Simulation summary

Crystal & Symmetry & Functional & Calculated smallest direct gap [eV] \\
\hline
hexagonal Ag1 Rb1 Te1 & #194 & HSE06 & 1.282 \\